With PBE, we obtain for NaO in Cmce, orthorhombic a density ρ of 2.40 g cm⁻³, an E$_{compound}$ − E$_{competing}$ phases of 8 meV per atom and a cohesive energy of 3.15 eV atom⁻¹. When NaO (P-62m) is measured, the density is 2.61 g/cm³. With r2SCAN+U, we obtain for SnZrF$_6$ in R-3, rhombohedral a net magnetization of 0.00 μ_B/atom.